According to EV93, tetragonal YSc2InN4 (I-4m2, #119) (remark: doubtful) has a one-third of the trace of the high-frequency dielectric tensor of 9.733 and an isotropically averaged refractive index n(λ → ∞) of 3.120.

According to PBEsol+DMFT, tetragonal Sc5Co4Ni (P4/mmm, #123) has a long-time d-shell moment in the paramagnet (maximum over sites) of 0.326 μ_B, a largest instantaneous d-electron local moment of 1.439 μ_B and a m*/m_band of 1.532.